DFT results

Task: estimate the PBEsol result for NaPS₂ in R3m, no. 160.
Answer: formation energy from the elements -0.45 eV per atom

Q: What does r2SCAN give for rock-salt CaSe in Fm-3m (+1.5% uniaxial strain along [111])?
A: The strain-induced change in total energy is 1.316 meV per atom and the uniaxial stress σ (positive in tension) is 1.133 GPa.

Q: What does PBEsol give for Pb₂MgS₂Se in I4/mmm, no. 139?
A: The lattice constant a is 4.095 angstrom, the unit-cell parameter c is 17.24 angstrom, the ρ_calc is 6.684 g cm⁻³, the avg. NN distance rNN is 2.719 angstrom, the shortest Mg–neighbor distance in the first coordination shell is 2.571 angstrom and the longest center-to-vertex distance in the Mg coordination polyhedron is 2.896 angstrom.

Task: estimate the SevenNet-0 (machine-learned potential) result for CdCaNH in P6₃mc, no. 186.
Answer: lowest zone-center optical phonon frequency (negative if imaginary) 32.72 cm⁻¹

Task: estimate the r2SCAN+D3(BJ)-ATM result for Ga₃SiCN₃ in Pm, no. 6.
Answer: static relative permittivity 10.0

Q: What does r2SCAN give for CaHOBr in P6₃mc, no. 186?
A: The V/N is 17.3 Å³/atom.

Q: What does r2SCAN+rVV10 give for ScGeSbTe₄ in R3m, no. 160 (+3% biaxial strain in the (0001) plane)?
A: The lowest zone-center optical phonon frequency (negative if imaginary) is 32.99 cm⁻¹.

Q: What does PET-MAD-S 1.6+D3(BJ) (machine-learned potential) give for BiSe₂S₃F in P1, no. 1 (remark: without LO-TO splitting)?
A: The highest-frequency Γ mode without LO–TO splitting is 461 cm⁻¹.

Q: What does rMS-RPBEl give for Ca3SbIBr2 in P4/mmm?
A: The formation energy from the elements is -1.60 eV per atom.

Task: estimate the r2SCAN result for GaTlCl₂F₄ in C2/m, no. 12 (remark: doubtful).
Answer: orientationally averaged effective hole mass (harmonic average) 1.293 m_e

Q: What does PET-OMAD-S (machine-learned potential) give for ScHf₂N in P6₃/mmc, no. 194 (+1.2% uniaxial strain along [11-20])?
A: The strain-induced change in total energy is 1.486 meV per atom and the uniaxial stress σ (positive in tension) is 2.272 GPa.

Task: estimate the r2SCAN+SOC result for Mo₅V in Cmmm, no. 65.
Answer: V/N 15.2 Å³/atom